Crystal; Space group; Case; experimental value; Functional; Remark; Result
LN-type zinc metastannate; -; Au-on-Sn substitution (Au_Sn), site fraction 1/8; undoped ZnSnO3 (R3c): band gap = 3.4 eV; DD-r2SCANH; doubtful: the run may have ended in a false, metastable or unconverged electronic or spin state; "calculated widest gap near the Fermi level 1.964 eV; calculated gap between filled and empty levels 0.000 eV"
HfPtS2Se2; P-3m1; Sb substituting for Se, 1 in 8; -; DFT-r2SCAN; -; "net spin moment of the cell 1 μB; largest spin moment on one atom 0.282 μB"
B₄Mo₃; Immm; -; -; DFT-HSE06; -; calculated band gap 0.00 eV
Bi₂CaRh; P4/nmm; -; -; DFT-PBEsol; -; density of states within about 0.4 eV of the Fermi level 0.599 states/eV per atom